First-principles data

Calculations on the Sr-Ag-Ga-Sn compound SrAg₂GaSn [I4mm, #107] (constrained to the SrAg₂GaGe lattice) with HSE06 hybrid DFT yield a calculated band gap of 0.00 eV.

With mTASK, we obtain for Be2SSe [I-42d] (at 15 GPa) a calculated band gap of 3.95 eV.

Calculations on rock-salt BeO with DFT-LDA yield a calculated band gap of 8.38 eV. Experimentally, BeO (P63mc) has a band gap of 10.4 eV.

With vdW-DF3-opt1, we obtain for the Ta-Nb-Mo compound TaNb₂Mo [Immm, #71] (constrained to the HfNb₂Mo lattice) a calculated band gap of 0.00 eV.

With rSCAN, we obtain for Se1 Si1 Zr3 [Cmcm, #63] (+2.4% (001) biaxial strain, out-of-plane dimension fixed) a calculated band gap of 0.00 eV.

Calculations on sodium thallium iron sulfide (NaTlFe₂S₄) [Cm, #8] with r2SCAN meta-GGA (remark: not the ground state; doubtful) yield a calculated band gap of 0.00 eV.

Calculations on RbBeCl3 [Cmc21] (+2.4% uniaxial strain along [001]) with GGA-PBEsol yield a calculated band gap of 5.27 eV.

With HSE12, we obtain for C11b MoGe₂ ([001]–[100] shear strain: +4.5%) a calculated band gap of 0.00 eV. Experiment gives unstrained MoGe2 (phase not stated) a band gap of 0 eV (metallic, no gap).

With WC, we obtain for the Sr-Pt-Ga compound SrPt₂Ga₃ [P6/mmm, #191] a calculated band gap of 0.00 eV.

Calculations on GeSi [Iba2] with r2SCAN+rVV10+SOC yield a calculated band gap of 0.00 eV. Measurements on Si0.5Ge0.5 (alloy, amorphous) find an optical gap of 1.43 eV (film, hydrogenated a-Si,Ge:H, about 50 at.% Ge, magnetron sputtered, Tauc plot).

With GGA-PBEsol, we obtain for Ti4PdInC2 [P-6m2] a calculated band gap of 0.00 eV.

With HSEsol+SOC, we obtain for Li2BaCdSb2 [C2/m] (remark: doubtful: this method may have relaxed the cell to another structure than the given one) a calculated band gap of 0.00 eV.